Computed values

CoSi [P213], interstitial H, most stable site, H next to 3 Co and 3 Si by DFT (r2SCAN) => minimum H-Co distance 1.65 Å, minimum H-Si distance 2.07 Å, separation of the hydrogen atom from the closest ideal H-neighboring cobalt lattice site 1.65 Å